At the r2SCAN+rVV10 level, the (010) KSbSe<sub>2</sub> surface (space group P-1) shows a γ<sub>surf</sub> of 0.21 J m⁻².

According to r2SCAN+rVV10, Ti<sub>2</sub>PSe<sub>2</sub> (space group R-3m) has an atomic volume of 19.1 Å3/atom.